Simulation summary

crystal  symmetry  functional  mean bond length between the V site and its 10 nearest neighbours [Å]
WVSiGe3  Cm  DFT (r2SCAN)  2.644